SiGe4C (space group P3m1) (P = 3 GPa) was studied in r²SCAN, where its lattice constant a equals 3.708 Å, its lattice constant c equals 9.153 Å, its density equals 5.039 g/cm³, its mean distance to the nearest neighbour equals 2.188 Å, its shortest distance from Si to its first shell of neighbours equals 2.308 Å and its longest distance from Si to its first shell of neighbours equals 2.381 Å.
Within HSE, rocksalt zirconium mononitride (+6.75% shear, axes [001] and [110]) (remark: without LO-TO splitting) is found to have a highest zone-center phonon frequency of 514 cm⁻¹.